{"formula": "ordered Sn0.4Ge0.3Si0.3", "sg": "R3m", "xc": "PET-OMAD-S (machine-learned potential)", "shear modulus (Hill average) [GPa]": 23.06, "Young's modulus (Hill average) [GPa]": 60.81, "elastic constant C11 [GPa]": 88.54, "elastic constant C12 [GPa]": 37.77, "elastic constant C13 [GPa]": 36.80, "elastic constant C33 [GPa]": 104.4}
{"formula": "NaAlTe2", "sg": "I-42d", "xc": "PET-MAD-S 1.6 (machine-learned potential)", "remark": "without LO-TO splitting", "highest zone-center phonon [cm⁻¹]": 330}
{"formula": "Hg6S4SeTe", "sg": "P3m1", "xc": "PET-OMat-S (machine-learned potential)", "lowest optical phonon at the zone centre (negative if imaginary) [cm⁻¹]": 14.95}
{"formula": "CaBeZn2O4", "sg": "I-42m", "xc": "HSE06", "theoretical band gap [eV]": 3.92}